When Ni substituting for Au in Zr3Au (space group P4/mmm) (site fraction 1/8) is calculated with r2SCAN+SOC, the electronic density of states near the Fermi level (within about 0.4 eV) is 0.826 states/eV per atom. We ran r2SCAN+rVV10 on W substituting for Pt (site 3 of 3) in tetragonal Pt3Al (space group P4/mbm) (site fraction 1/24) (remark: doubtful: the cells may differ in a second way, such as a distortion that only some of them made, so their differences needn't come from the stated change) and found that its electronic density of states near the Fermi level (within about 0.4 eV) is 0.483 states/eV per atom.